Simulation summary

formula; case; theory; shortest bond from adsorbate N to surface Ru [Å]; longest C-N bond length within the adsorbate [Å]; N-N bond length within the adsorbate [Å]
(CH3)2NNH2 adsorbed on the Ru(0001) surface with 1.9 preadsorbed EtCp ligands per nm²; A = 1.59 nm²; rev-vdW-DF2; 2.19; 1.48; 1.48